First-principles data

| crystal | system | theory | remark | result |
|---|---|---|---|---|
| non-crystalline In–Ga–Zn oxide with [In]:[Ga]:[Zn] = 3:2:1 | In atom (bonded to 5 O; 3.75 Å from the defect) at an O vacancy holding two H (charge +2; as one H on metal and a hydroxyl; the missing O was bonded to 3 In and 1 Ga; nearest metals In at 2.1 Å, In at 2.2 Å, Ga at 2.4 Å, In at 2.4 Å and Ga at 3.7 Å) | r2SCAN | such values missed their lab check, which had only other elements; a learned potential made the glass | C_Q (e²qQ/h) of ¹¹⁵In 231 MHz; quadrupole asymmetry parameter η 0.76 |
| a-In-Ga-O (cation ratio In:Ga = 3:1) | In atom (bonded to 4 O; 3.21 Å from the defect) at an O vacancy (charge 0; the missing O was bonded to 2 In and 1 Ga; nearest metals In at 1.6 Å, Ga at 1.6 Å, In at 2.3 Å, In at 3.2 Å and Ga at 3.5 Å) | LAK on r²SCAN geometries | such values missed their lab check, which had only other elements; a learned potential made the glass | C_Q (e²qQ/h) of ¹¹⁵In -206 MHz |
| non-crystalline In–Ga–Zn oxide with [In]:[Ga]:[Zn] = 3:1:1 | In atom (bonded to 6 O; to 5 O without the defect; 3.83 Å from the defect) at interstitial H (charge -1; as H on metal; nearest metals Zn at 1.6 Å, In at 1.9 Å, In at 3.0 Å, In at 3.4 Å and In at 3.5 Å) | HSE06 on r²SCAN geometries | such values missed their lab check, which had only other elements; a learned potential made the glass; usually not the lowest form at this charge | C_Q (e²qQ/h) of ¹¹⁵In -183 MHz |
| a-In-Zn-O (cation ratio In:Zn = 1:1) | In atom (bonded to 6 O; 3.70 Å from the defect) at an O vacancy holding two H (charge 0; as two H on metals; the missing O was bonded to 2 In and 2 Zn; nearest metals Zn at 2.0 Å, In at 2.1 Å, Zn at 2.5 Å, In at 2.7 Å and In at 3.4 Å) | r2SCAN | such values missed their lab check, which had only other elements; a learned potential made the glass; the structure isn't a minimum in HSE06 | C_Q (e²qQ/h) of ¹¹⁵In 159 MHz; quadrupole asymmetry parameter η 0.38 |
| non-crystalline In–Ga–Zn oxide with [In]:[Ga]:[Zn] = 10:1:1 | In atom (bonded to 6 O at 2.08 to 2.38 Å), defect-free, quenched sample 6 | LAK on r²SCAN geometries | such values missed their lab check, which had only other elements; a learned potential made the glass | C_Q (e²qQ/h) of ¹¹⁵In -237 MHz |
| a-In-Zn-O (cation ratio In:Zn = 2:1) | In atom (bonded to 6 O at 2.09 to 2.55 Å), defect-free, quenched sample 7 | LAK on r²SCAN geometries | such values missed their lab check, which had only other elements; a learned potential made the glass; the sign means little, as η is near 1 | C_Q (e²qQ/h) of ¹¹⁵In -161 MHz |
| amorphous InGaZnO4 (cooled at 3 K/ps) | In atom (bonded to 5 O; 2.67 Å from the defect) at interstitial H (charge +1; as a hydroxyl; nearest metals Ga at 2.2 Å, Zn at 2.4 Å, Zn at 2.4 Å, Zn at 2.5 Å and In at 2.7 Å) | HSE06 on r²SCAN geometries | such values missed their lab check, which had only other elements; a learned potential made the glass | C_Q (e²qQ/h) of ¹¹⁵In -225 MHz |
| a-In₂O₃ | In atom (bonded to 6 O; to 5 O without the defect; 3.13 Å from the defect) at two interstitial H from a split H2 (charge 0; as one H on metal and a hydroxyl; the metals nearest to either H are In at 1.9 Å, In at 2.1 Å, In at 2.6 Å, In at 2.6 Å and In at 3.1 Å) | r2SCAN | such values missed their lab check, which had only other elements; a learned potential made the glass; includes a lasting rearrangement of the glass | C_Q (e²qQ/h) of ¹¹⁵In 254 MHz; quadrupole asymmetry parameter η 0.77 |